DFT results

- wurtzite AlN (P63mc), N on Al's site, net spin 0 μB at charge 0 and 1 μB at charge -1, in a metastable form at charge -1: DD-r2SCAN (remark: a lower electronic state was found; such values missed their lab check) vertical emission energy for recombination of a conduction band electron with the defect in charge state 0 0.67 eV, vertical photoionisation energy for electron release from charge state -1 4.71 eV, vertical transition energy for radiative hole capture, initial charge state -1 1.94 eV, optical ionization energy (vertical) for hole detrapping from charge 0 5.98 eV